Computed values

Crystal & System & Functional & Remark & Gibbs free energy change for the reaction at 25 °C [kJ mol⁻¹] & Electronic energy difference ΔE$_{el}$ (products minus reactants) [kJ mol⁻¹] \\
\hline
process H$_2$O$_2$ + SiH$_2$(OH)(SiH$_2$OH) → H$_2$O + SiH$_2$(OH)(OSiH$_2$OH) in the aqueous phase & non-ionized species at 1 mol·L⁻¹ in pure water, solvent not modeled explicitly & ωB97M-V/SMD//B3LYP-D4 & checked against only a few measurements & -570.7 & -589.8 \\